Calculated properties

Within HSE06, an Al$_{i}$ center in Si$_2$CN$_4$ (silicon carbodiimide nitride) (Aea2) is found to have a d$_{min}$(Al–N), q = +3 of 1.93 Å, a d$_{min}$(Al–N), q = +1 of 1.82 Å, a d$_{min}$(Al–N), q = 0 of 1.92 Å, a d$_{min}$(Al–N), q = -1 of 1.89 Å, a d$_{min}$(Al–N), q = -3 of 1.95 Å and a d$_{min}$(Al–N), q = -4 of 1.92 Å.
Within PBE0-D3(BJ)//ωB97X-D3(BJ), the InF$_2$(C$_2$H$_4$) + F channel of gas-phase InF$_3$(C$_2$H$_4$) dissociation (remark: not checked against measurements) is found to have a bond dissociation energy D_0 of 4.49 eV.
Within r2SCAN molecular dynamics, one impact of a neutral 15 eV He atom on pristine tungsten (100) surface (incidence: normal, impact parameters: 1.81 Å and 1.89 Å (two first-layer W atoms), slab temperature: 0 K, depth origin: topmost host atom, positive downward) (remark: one trajectory, not a mean) is found to have a projectile kinetic energy at 16.3 fs of 6.98 eV, a projectile kinetic energy at 19.9 fs of 7.33 eV, a projectile kinetic energy at 46.5 fs of 1.98 eV, a projectile kinetic energy at 56.4 fs of 1.42 eV, a projectile kinetic energy at 124.6 fs of 2.67 eV and a projectile kinetic energy at 195.7 fs of 2.13 eV.
Sn(NMe2)4 adsorbed on bare NiSi(010), in the setting Pnma, whose b is the shortest axis (associative (non-dissociative) adsorption at 0.44 nm⁻²) was studied in r2SCAN+rVV10 (remark: not checked against measurements; the thin slab distorts; the surface is metastable, as it has a lower form; at best metastable, as a reacted form is lower in r2SCAN+rVV10), where its adsorption energy (negative if bound) equals -2.73 eV.
The removal of one surface atom as MgCl2(g) on HCl-covered MgO(100) (11.4 HCl/nm², initially bare) (lateral cell area of 1.41 nm²) was studied in RPBE//r2SCAN+rVV10 (remark: not checked against measurements; a rebuilt layer, which a real surface needn't reach; an upper bound), where its energy required for removal at the least strongly held site found, any ligands being taken from the surface equals 1.88 eV.
Within r2SCAN, polar Pca2₁ ZrO$_2$ with cation-site fractions of 6.25% Lu and 6.25% Nb (σ = 0, Zr$_{28}$Lu$_2$Nb$_2$O$_{64}$ SQS (one configuration), homogeneous P reversal through P4_2/nmc) (remark: the same calculation in r2SCAN+rVV10 missed its lab check; real films switch at far lower fields) is found to have an intrinsic coercive field from the maximum slope of the switching path, forward of 9.1 MV/cm and an intrinsic coercive field for backward switching, from the steepest slope of the energy path of 9.0 MV/cm.
Within HSE06, the C$_{Al}$–O$_{i}$ complex in α-aluminium oxide (charge +2, spin 1/2, about C1 symmetry, nucleus: O with 4 Al at 1.84 to 2.10 Å, 2.27 Å from the atom with the most spin) is found to have a net p-electron spin within the atom's projector augmented-wave sphere of 0.076 electrons.
Experiment gives Ni2Si (Pnma) a work function of 4.79 eV (polycrystal). Within optB88-vdW//rev-vdW-DF2, the (001) surface plane of Ni$_2$Si (dinickel silicide) (Pnma) (outer planes as cut: Ni/Ni/Si/Ni at depths of 0.0/0.7/1.3/1.7 Å, axes: 5.0 × 3.7 × 7.0 Å) (remark: not checked against measurements) is found to have a vacuum work function of 4.94 eV.
the elementary step BN(C(CH$_3$)(NCH$_3$))(CH$_3$)* → B* + Me-amd* over Cu(111) (Me-amd: N,N'-dimethylacetamidinate) was studied in optB88-vdW//rev-vdW-DF2 (remark: not checked against measurements), where its surface reaction energy ΔE, each adsorbate in its own cell equals 1.90 eV.
Within PBE0-D3(BJ) on r2SCAN+rVV10 geometries, one N2 molecule in sp²-bonded amorphous phase of BN (at one cell's bottleneck, in a ring of 5 B and 5 N atoms, centred 1.93 Å from the nearest atom of the undisturbed glass, closest contact N to B 1.95 Å) (remark: not checked against measurements; the glass is a bond-switching model; for the intact gas, which may also react with the glass) is found to have an overall permeation barrier along the optimal minimum-energy path (MEP) through the glass, referenced to the isolated gas species of 5.62 eV and a migration barrier from the lowest-energy site to the highest saddle point on the most favorable path through the glass of 5.97 eV.
Within rev-vdW-DF2 on r2SCAN+rVV10 geometries, one Nb atom on free-standing monolayer 1T-PtS2 with one S vacancy in the upper face (remark: the same calculation in r2SCAN+rVV10 missed its lab check; a lower state that displaces an atom of the sheet isn't counted) is found to have a binding energy at the global-minimum site with respect to the free atom, positive if bound of 7.01 eV.
The N$_{O}$–N$_{O}$ complex in monoclinic gallia (charge 0, on the O site with 3 Ga at 1.84 to 1.94 Å, atom: O with 4 Ga at 1.87 to 2.10 Å, 2.7 Å from the defect) was studied in HSE06 ΔSCF on r2SCAN geometries (remark: such values missed their lab check), where its O 1s XPS chemical shift vs. the equivalent site in the defect-free crystal equals -0.15 eV and its O 1s core-level shift with respect to the site-averaged pristine bulk value equals -0.05 eV.
Within harmonic transition-state theory on r2SCAN+rVV10//rev-vdW-DF2, the reaction SiHF2* → SiF2* + H* on Si-terminated NbSi2(10-12) (remark: the same calculation in rev-vdW-DF2 missed its lab check on barriers) is found to have a log₁₀ of the forward rate constant k$_f$ (s⁻¹) at 200 °C of 11.1, a log₁₀ of the forward rate constant k$_f$ (s⁻¹) at 300 °C of 11.5, a log₁₀ of the forward rate constant k$_f$ (s⁻¹) at 400 °C of 11.8 and a 300 °C reverse rate constant per site at unit coverages, log10(k/s⁻¹) of 8.8.
Within r2SCAN+rVV10, GaN(0001) with 7.6 × 10¹⁴ HF/cm² adsorbed on an initial termination of 75% Ga–OH and 25% Ga–H$_2$O (lateral cell area of 1.05 nm²) (remark: a rebuilt layer, which a real surface needn't reach; the polar slab has an unscreened field; the starting surface has a lower form) is found to have an avg. Bader partial charge, added H on 1 O of 0.63 e and an average H–O bond length of added H bonded to 1 O of 0.994 Å.
Within r2SCAN+rVV10, the etch step (*Si)3SiCl + Cl2(g) → (*Si)2SiCl2 + *SiCl (Cl2 breaking the Si-Si back bond) on mono-H-terminated Si(111), one H per top-layer Si (lateral cell area of 1.15 nm²) (remark: this method missed its lab check on barriers; a lower path may exist) is found to have an activation energy from the adsorbed state of 1.01 eV, a transition state energy with respect to the separated reactants of 0.78 eV and an effective activation energy E$_a$,eff (largest uphill climb from any state to a later one) of 1.01 eV.
Within r2SCAN, an asymmetric Σ3 (552)//(112) tilt boundary about [1$\bar{1}$0] in BCC Ta (remark: not checked against measurements; may depend on the cell's size) is found to have an interfacial work of separation of 4.56 J/m2.